Relaxed structures from a DFT study of these cases, among others:
- the reaction OH(surface) + HCl(g) → Cl(surface) + H2O(g) on Si(100)-(2×1), with one OH and one H on each dimer, and every OH on the same side of the row, after replacing 0.8 OH per nm² by Cl
- the reaction OH(surface) + 1/2 Cl2(g) → Cl(surface) + 1/2 O2(g) + 1/2 H2(g) on Si(100)-(2×1), with one OH and one H on each dimer, and every OH on the same side of the row, after replacing 0.8 OH per nm² by Cl
- the removal of one surface atom as SiCl(g) on Si(100)-(2×1), with one OH and one H on each dimer, and every OH on the same side of the row, after replacing 0.8 OH per nm² by Cl
- the removal of one surface atom as SiH(g) on Si(100)-(2×1), with one OH and one H on each dimer, and every OH on the same side of the row
- the reaction OH(surface) + HCl(g) → Cl(surface) + H2O(g) on Si(100)-(2×1), with one OH and one H on each dimer, and every OH on the same side of the row, after replacing 1.7 OH per nm² by Cl
- the reaction OH(surface) + 1/2 Cl2(g) → Cl(surface) + 1/2 O2(g) + 1/2 H2(g) on Si(100)-(2×1), with one OH and one H on each dimer, and every OH on the same side of the row, after replacing 1.7 OH per nm² by Cl
- the removal of one surface atom as SiCl(g) on Si(100)-(2×1), with one OH and one H on each dimer, and every OH on the same side of the row, after replacing 1.7 OH per nm² by Cl
- the removal of one surface atom as SiCl2(g) on Si(100)-(2×1), with one OH and one H on each dimer, and every OH on the same side of the row, after replacing 1.7 OH per nm² by Cl

They can include metastable forms and reference structures, such as a clean host or a free molecule. Learned potentials proposed many of the starting structures, and made any amorphous part.

The starting surface (H24O4Si56), relaxed in r2SCAN+rVV10 with the first 32 atoms held:
84
Lattice="10.8715 0 0 0 10.8715 0 0 0 30" pbc="T T F"
H 0.806 0.806 2.006
H 6.239 0.804 2
H 1.912 1.912 2.006
H 7.35 1.914 2
H 3.524 3.524 2.006
H 8.957 3.522 2
H 4.63 4.63 2.006
H 10.068 4.632 2
H 0.804 6.239 2
H 6.242 6.242 2.006
H 7.348 7.348 2.006
H 1.914 7.35 2
H 3.522 8.957 2
H 8.959 8.959 2.006
H 4.632 10.068 2
H 10.066 10.066 2.006
Si 0 0 2.928
Si 5.436 0 2.928
Si 2.718 2.718 2.928
Si 8.154 2.718 2.928
Si 0 5.436 2.928
Si 5.436 5.436 2.928
Si 2.718 8.154 2.928
Si 8.154 8.154 2.928
Si 4.077 1.359 4.287
Si 9.513 1.359 4.287
Si 1.359 4.077 4.287
Si 6.795 4.077 4.287
Si 4.077 6.795 4.287
Si 9.513 6.795 4.287
Si 1.359 9.513 4.287
Si 6.795 9.513 4.287
Si 8.131 0.023 5.644
Si 5.458 2.697 5.644
Si 10.849 2.74 5.644
Si 8.175 5.413 5.643
Si 2.696 5.458 5.644
Si 0.022 8.133 5.644
Si 5.413 8.176 5.644
Si 2.739 10.85 5.644
Si 1.357 1.358 6.923
Si 4.076 4.077 6.923
Si 6.792 6.793 6.922
Si 9.512 9.513 6.922
Si 6.796 1.36 7.08
Si 9.512 4.077 7.08
Si 1.36 6.796 7.08
Si 4.077 9.513 7.08
Si 2.728 2.705 8.24
Si 5.443 5.426 8.245
Si 8.164 8.14 8.238
Si 0.008 10.861 8.244
Si 8.158 2.715 8.48
Si 0.004 5.434 8.476
Si 2.722 8.152 8.479
Si 5.441 10.868 8.476
Si 9.583 1.281 9.726
Si 4.014 1.423 9.731
Si 1.432 3.997 9.716
Si 6.731 4.142 9.732
Si 4.147 6.716 9.726
Si 9.45 6.859 9.73
Si 6.867 9.43 9.714
Si 1.296 9.578 9.733
Si 2.218 0.503 10.942
Si 0.499 2.211 10.947
Si 4.936 3.22 10.942
Si 3.212 4.922 10.946
Si 7.655 5.938 10.942
Si 5.936 7.645 10.947
Si 10.371 8.656 10.942
Si 8.646 10.358 10.944
H 2.583 0.138 12.345
H 5.299 2.855 12.345
H 8.022 5.571 12.344
H 10.732 8.29 12.345
O 10.85 2.608 12.478
O 2.672 5.298 12.477
O 5.417 8.041 12.479
O 8.105 10.734 12.475
H 8.643 0.485 12.974
H 0.523 3.244 12.953
H 3.212 5.92 12.975
H 5.961 8.678 12.952

The surface at one coverage (ClH23O3Si56), relaxed in r2SCAN+rVV10 with the first 32 atoms held:
83
Lattice="10.8715 0 0 0 10.8715 0 0 0 30" pbc="T T F"
H 0.806 0.806 2.006
H 6.239 0.804 2
H 1.912 1.912 2.006
H 7.35 1.914 2
H 3.524 3.524 2.006
H 8.957 3.522 2
H 4.63 4.63 2.006
H 10.068 4.632 2
H 0.804 6.239 2
H 6.242 6.242 2.006
H 7.348 7.348 2.006
H 1.914 7.35 2
H 3.522 8.957 2
H 8.959 8.959 2.006
H 4.632 10.068 2
H 10.066 10.066 2.006
Si 0 0 2.928
Si 5.436 0 2.928
Si 2.718 2.718 2.928
Si 8.154 2.718 2.928
Si 0 5.436 2.928
Si 5.436 5.436 2.928
Si 2.718 8.154 2.928
Si 8.154 8.154 2.928
Si 4.077 1.359 4.287
Si 9.513 1.359 4.287
Si 1.359 4.077 4.287
Si 6.795 4.077 4.287
Si 4.077 6.795 4.287
Si 9.513 6.795 4.287
Si 1.359 9.513 4.287
Si 6.795 9.513 4.287
Si 8.132 0.019 5.646
Si 5.463 2.692 5.641
Si 10.849 2.741 5.642
Si 8.175 5.412 5.642
Si 2.696 5.461 5.643
Si 0.018 8.138 5.646
Si 5.411 8.178 5.643
Si 2.742 10.848 5.642
Si 1.358 1.356 6.915
Si 4.082 4.074 6.91
Si 6.792 6.795 6.915
Si 9.509 9.516 6.936
Si 6.794 1.352 7.082
Si 9.512 4.075 7.078
Si 1.362 6.806 7.074
Si 4.078 9.515 7.084
Si 0.007 0.007 8.249
Si 2.736 2.702 8.22
Si 5.441 5.429 8.231
Si 8.146 8.142 8.245
Si 8.156 2.707 8.474
Si 0.004 5.446 8.459
Si 2.714 8.166 8.483
Si 5.435 10.868 8.491
Si 9.584 1.289 9.74
Si 4.002 1.428 9.735
Si 1.44 4.006 9.672
Si 6.729 4.137 9.712
Si 4.14 6.717 9.71
Si 9.448 6.859 9.724
Si 6.871 9.44 9.74
Si 1.289 9.598 9.743
Si 0.491 2.264 10.94
Si 4.935 3.225 10.933
Si 3.207 4.92 10.929
Si 5.953 7.612 10.912
Si 10.37 8.653 10.949
Si 2.199 0.531 10.96
Si 7.672 5.906 10.955
Si 8.667 10.357 10.96
H 5.299 2.865 12.335
H 10.747 8.271 12.341
H 2.571 0.167 12.36
O 10.861 2.802 12.434
H 8.286 10.731 12.352
O 2.633 5.27 12.452
O 8.013 5.542 12.533
H 8.624 4.814 12.687
H 0.621 3.367 12.892
Cl 5.364 8.06 12.872
H 3.194 5.822 13.006

The surface at one coverage (ClH23O3Si56), relaxed in r2SCAN+rVV10 with the first 32 atoms held:
83
Lattice="10.8715 0 0 0 10.8715 0 0 0 30" pbc="T T F"
H 0.806 0.806 2.006
H 6.239 0.804 2
H 1.912 1.912 2.006
H 7.35 1.914 2
H 3.524 3.524 2.006
H 8.957 3.522 2
H 4.63 4.63 2.006
H 10.068 4.632 2
H 0.804 6.239 2
H 6.242 6.242 2.006
H 7.348 7.348 2.006
H 1.914 7.35 2
H 3.522 8.957 2
H 8.959 8.959 2.006
H 4.632 10.068 2
H 10.066 10.066 2.006
Si 0 0 2.928
Si 5.436 0 2.928
Si 2.718 2.718 2.928
Si 8.154 2.718 2.928
Si 0 5.436 2.928
Si 5.436 5.436 2.928
Si 2.718 8.154 2.928
Si 8.154 8.154 2.928
Si 4.077 1.359 4.287
Si 9.513 1.359 4.287
Si 1.359 4.077 4.287
Si 6.795 4.077 4.287
Si 4.077 6.795 4.287
Si 9.513 6.795 4.287
Si 1.359 9.513 4.287
Si 6.795 9.513 4.287
Si 8.13 0.022 5.645
Si 5.453 2.696 5.646
Si 10.85 2.741 5.646
Si 8.18 5.414 5.644
Si 2.695 5.458 5.646
Si 0.021 8.129 5.644
Si 5.413 8.177 5.645
Si 2.74 10.853 5.645
Si 1.362 1.363 6.926
Si 4.071 4.076 6.93
Si 6.802 6.8 6.92
Si 9.512 9.51 6.921
Si 6.79 1.358 7.081
Si 9.516 4.079 7.084
Si 1.356 6.791 7.084
Si 4.076 9.515 7.082
Si 5.455 5.426 8.233
Si 0.017 10.854 8.235
Si 2.716 2.717 8.264
Si 8.162 8.149 8.251
Si 8.155 2.713 8.474
Si 0.003 5.433 8.494
Si 2.716 8.153 8.476
Si 5.435 10.87 8.486
Si 9.595 1.281 9.698
Si 4.003 1.421 9.744
Si 6.736 4.144 9.732
Si 4.168 6.731 9.7
Si 9.445 6.862 9.742
Si 6.87 9.444 9.735
Si 1.294 9.577 9.739
Si 1.416 4 9.766
Si 4.947 3.212 10.948
Si 3.257 4.933 10.909
Si 8.67 10.385 10.945
Si 2.209 0.498 10.961
Si 0.48 2.2 10.977
Si 7.651 5.937 10.953
Si 5.942 7.655 10.956
Si 10.369 8.657 10.951
H 2.581 0.121 12.357
H 5.294 2.877 12.36
H 8.013 5.567 12.354
H 10.733 8.297 12.355
O 8.314 0.086 12.469
O 0.006 2.65 12.498
O 5.54 8.177 12.483
H 10.202 2.099 12.906
Cl 2.829 5.566 12.865
H 4.934 7.614 12.977
H 7.73 10.414 13.006

The surface at one coverage (Cl2H22O2Si56), relaxed in r2SCAN+rVV10 with the first 32 atoms held:
82
Lattice="10.8715 0 0 0 10.8715 0 0 0 30" pbc="T T F"
H 0.806 0.806 2.006
H 6.239 0.804 2
H 1.912 1.912 2.006
H 7.35 1.914 2
H 3.524 3.524 2.006
H 8.957 3.522 2
H 4.63 4.63 2.006
H 10.068 4.632 2
H 0.804 6.239 2
H 6.242 6.242 2.006
H 7.348 7.348 2.006
H 1.914 7.35 2
H 3.522 8.957 2
H 8.959 8.959 2.006
H 4.632 10.068 2
H 10.066 10.066 2.006
Si 0 0 2.928
Si 5.436 0 2.928
Si 2.718 2.718 2.928
Si 8.154 2.718 2.928
Si 0 5.436 2.928
Si 5.436 5.436 2.928
Si 2.718 8.154 2.928
Si 8.154 8.154 2.928
Si 4.077 1.359 4.287
Si 9.513 1.359 4.287
Si 1.359 4.077 4.287
Si 6.795 4.077 4.287
Si 4.077 6.795 4.287
Si 9.513 6.795 4.287
Si 1.359 9.513 4.287
Si 6.795 9.513 4.287
Si 8.136 0.023 5.645
Si 5.462 2.694 5.642
Si 10.845 2.743 5.642
Si 8.171 5.413 5.645
Si 2.692 5.463 5.641
Si 0.021 8.138 5.645
Si 5.415 8.169 5.645
Si 2.743 10.845 5.641
Si 1.355 1.354 6.907
Si 4.08 4.083 6.907
Si 6.79 6.789 6.932
Si 9.517 9.52 6.932
Si 6.801 1.359 7.08
Si 9.507 4.078 7.08
Si 1.358 6.803 7.078
Si 4.079 9.505 7.078
Si 2.718 2.719 8.204
Si 8.153 8.155 8.239
Si 0.01 0.013 8.254
Si 5.426 5.424 8.254
Si 8.154 2.719 8.488
Si 10.857 5.454 8.466
Si 2.718 8.154 8.485
Si 5.451 10.854 8.466
Si 9.584 1.294 9.744
Si 4.019 1.429 9.672
Si 1.417 4.008 9.673
Si 6.725 4.143 9.743
Si 4.147 6.729 9.741
Si 9.434 6.876 9.733
Si 6.874 9.433 9.733
Si 1.289 9.579 9.74
Si 2.218 0.542 10.884
Si 0.497 2.251 10.945
Si 4.939 3.186 10.944
Si 3.219 4.894 10.885
Si 7.648 5.941 10.959
Si 5.944 7.646 10.961
Si 10.363 8.663 10.96
Si 8.659 10.368 10.959
H 8.033 5.568 12.35
H 5.565 8.03 12.351
H 10.742 8.279 12.35
H 8.275 10.741 12.35
O 0.063 2.667 12.482
O 5.374 2.769 12.481
Cl 2.822 0.134 12.853
H 4.793 2.154 12.941
H 0.646 3.277 12.945
Cl 2.618 5.303 12.855

The surface at one coverage (Cl3H21OSi56), relaxed in r2SCAN+rVV10 with the first 32 atoms held:
81
Lattice="10.8715 0 0 0 10.8715 0 0 0 30" pbc="T T F"
H 0.806 0.806 2.006
H 6.239 0.804 2
H 1.912 1.912 2.006
H 7.35 1.914 2
H 3.524 3.524 2.006
H 8.957 3.522 2
H 4.63 4.63 2.006
H 10.068 4.632 2
H 0.804 6.239 2
H 6.242 6.242 2.006
H 7.348 7.348 2.006
H 1.914 7.35 2
H 3.522 8.957 2
H 8.959 8.959 2.006
H 4.632 10.068 2
H 10.066 10.066 2.006
Si 0 0 2.928
Si 5.436 0 2.928
Si 2.718 2.718 2.928
Si 8.154 2.718 2.928
Si 0 5.436 2.928
Si 5.436 5.436 2.928
Si 2.718 8.154 2.928
Si 8.154 8.154 2.928
Si 4.077 1.359 4.287
Si 9.513 1.359 4.287
Si 1.359 4.077 4.287
Si 6.795 4.077 4.287
Si 4.077 6.795 4.287
Si 9.513 6.795 4.287
Si 1.359 9.513 4.287
Si 6.795 9.513 4.287
Si 8.134 0.023 5.644
Si 5.458 2.694 5.643
Si 10.847 2.743 5.643
Si 8.175 5.413 5.644
Si 2.693 5.461 5.642
Si 0.022 8.133 5.643
Si 5.414 8.171 5.644
Si 2.743 10.849 5.643
Si 1.36 1.362 6.914
Si 4.077 4.081 6.913
Si 6.794 6.79 6.927
Si 9.515 9.512 6.923
Si 6.797 1.359 7.08
Si 9.51 4.079 7.082
Si 1.357 6.797 7.082
Si 4.078 9.509 7.078
Si 0.01 0.003 8.236
Si 2.712 2.729 8.229
Si 5.434 5.424 8.244
Si 8.152 8.155 8.239
Si 8.15 2.722 8.481
Si 10.856 5.451 8.48
Si 2.72 8.153 8.479
Si 5.446 10.859 8.472
Si 9.576 1.279 9.714
Si 4.021 1.437 9.69
Si 1.42 4.024 9.717
Si 6.725 4.146 9.742
Si 4.154 6.728 9.721
Si 9.429 6.878 9.736
Si 6.872 9.434 9.734
Si 1.283 9.573 9.73
Si 2.224 0.52 10.89
Si 0.499 2.216 10.909
Si 3.234 4.924 10.916
Si 4.943 3.201 10.957
Si 7.645 5.943 10.962
Si 5.939 7.646 10.957
Si 10.362 8.663 10.962
Si 8.66 10.369 10.957
H 5.55 8.029 12.344
H 8.283 10.761 12.344
H 8.029 5.568 12.352
H 10.747 8.284 12.351
O 5.415 2.795 12.485
Cl 2.794 0.081 12.851
Cl 10.852 2.685 12.859
Cl 2.743 5.453 12.865
H 4.792 2.289 13.017

The surface at one coverage (Cl3H21OSi56), relaxed in r2SCAN+rVV10 with the first 32 atoms held:
81
Lattice="10.8715 0 0 0 10.8715 0 0 0 30" pbc="T T F"
H 0.806 0.806 2.006
H 6.239 0.804 2
H 1.912 1.912 2.006
H 7.35 1.914 2
H 3.524 3.524 2.006
H 8.957 3.522 2
H 4.63 4.63 2.006
H 10.068 4.632 2
H 0.804 6.239 2
H 6.242 6.242 2.006
H 7.348 7.348 2.006
H 1.914 7.35 2
H 3.522 8.957 2
H 8.959 8.959 2.006
H 4.632 10.068 2
H 10.066 10.066 2.006
Si 0 0 2.928
Si 5.436 0 2.928
Si 2.718 2.718 2.928
Si 8.154 2.718 2.928
Si 0 5.436 2.928
Si 5.436 5.436 2.928
Si 2.718 8.154 2.928
Si 8.154 8.154 2.928
Si 4.077 1.359 4.287
Si 9.513 1.359 4.287
Si 1.359 4.077 4.287
Si 6.795 4.077 4.287
Si 4.077 6.795 4.287
Si 9.513 6.795 4.287
Si 1.359 9.513 4.287
Si 6.795 9.513 4.287
Si 8.134 0.022 5.645
Si 5.46 2.694 5.645
Si 10.847 2.742 5.645
Si 8.173 5.415 5.645
Si 2.694 5.461 5.644
Si 0.024 8.131 5.645
Si 5.415 8.172 5.646
Si 2.74 10.85 5.644
Si 1.359 1.361 6.921
Si 4.079 4.081 6.916
Si 6.793 6.79 6.931
Si 9.516 9.512 6.924
Si 6.799 1.359 7.085
Si 9.509 4.079 7.083
Si 1.357 6.795 7.088
Si 4.075 9.509 7.078
Si 0.004 0.001 8.246
Si 2.716 2.73 8.234
Si 8.158 8.153 8.244
Si 5.431 5.426 8.253
Si 8.152 2.724 8.488
Si 10.86 5.442 8.486
Si 2.721 8.155 8.486
Si 5.438 10.862 8.473
Si 9.589 1.295 9.73
Si 4.018 1.438 9.702
Si 1.419 4.009 9.725
Si 6.723 4.147 9.748
Si 4.152 6.729 9.736
Si 9.433 6.871 9.742
Si 6.859 9.43 9.73
Si 1.285 9.576 9.739
Si 2.218 0.525 10.908
Si 3.228 4.918 10.921
Si 8.66 10.363 10.93
Si 0.504 2.221 10.956
Si 4.945 3.201 10.968
Si 7.644 5.944 10.969
Si 5.94 7.646 10.97
Si 10.367 8.656 10.964
H 0.157 2.571 12.362
H 8.029 5.568 12.359
H 5.556 8.036 12.356
H 10.722 8.306 12.368
O 5.415 2.811 12.498
Cl 8.119 0.026 12.863
Cl 2.826 0.051 12.854
Cl 2.708 5.413 12.875
H 4.84 2.235 13.011

The surface at one coverage (Cl4H20Si56), relaxed in r2SCAN+rVV10 with the first 32 atoms held:
80
Lattice="10.8715 0 0 0 10.8715 0 0 0 30" pbc="T T F"
H 0.806 0.806 2.006
H 6.239 0.804 2
H 1.912 1.912 2.006
H 7.35 1.914 2
H 3.524 3.524 2.006
H 8.957 3.522 2
H 4.63 4.63 2.006
H 10.068 4.632 2
H 0.804 6.239 2
H 6.242 6.242 2.006
H 7.348 7.348 2.006
H 1.914 7.35 2
H 3.522 8.957 2
H 8.959 8.959 2.006
H 4.632 10.068 2
H 10.066 10.066 2.006
Si 0 0 2.928
Si 5.436 0 2.928
Si 2.718 2.718 2.928
Si 8.154 2.718 2.928
Si 0 5.436 2.928
Si 5.436 5.436 2.928
Si 2.718 8.154 2.928
Si 8.154 8.154 2.928
Si 4.077 1.359 4.287
Si 9.513 1.359 4.287
Si 1.359 4.077 4.287
Si 6.795 4.077 4.287
Si 4.077 6.795 4.287
Si 9.513 6.795 4.287
Si 1.359 9.513 4.287
Si 6.795 9.513 4.287
Si 8.132 0.021 5.643
Si 5.457 2.697 5.643
Si 10.848 2.742 5.644
Si 8.177 5.412 5.644
Si 2.696 5.457 5.643
Si 0.021 8.132 5.643
Si 5.412 8.178 5.644
Si 2.742 10.848 5.644
Si 1.359 1.359 6.917
Si 4.077 4.077 6.923
Si 6.795 6.795 6.917
Si 9.513 9.513 6.923
Si 6.795 1.359 7.077
Si 9.513 4.077 7.087
Si 1.359 6.795 7.077
Si 4.077 9.513 7.087
Si 0.004 0.004 8.239
Si 2.714 2.715 8.239
Si 5.439 5.439 8.239
Si 8.15 8.15 8.239
Si 5.44 0.004 8.481
Si 8.149 2.714 8.481
Si 0.004 5.44 8.481
Si 2.714 8.149 8.481
Si 9.574 1.278 9.726
Si 4.015 1.44 9.726
Si 1.44 4.015 9.726
Si 6.714 4.139 9.727
Si 4.139 6.714 9.726
Si 9.451 6.876 9.727
Si 6.875 9.451 9.726
Si 1.278 9.574 9.727
Si 2.214 0.504 10.916
Si 0.504 2.214 10.916
Si 7.649 5.94 10.917
Si 5.939 7.65 10.916
Si 4.928 3.226 10.967
Si 3.225 4.928 10.967
Si 10.364 8.661 10.967
Si 8.661 10.364 10.967
H 5.316 2.838 12.352
H 2.838 5.316 12.351
H 10.751 8.273 12.352
H 8.273 10.752 12.351
Cl 2.704 0.015 12.867
Cl 0.014 2.704 12.868
Cl 8.138 5.452 12.868
Cl 5.45 8.14 12.868
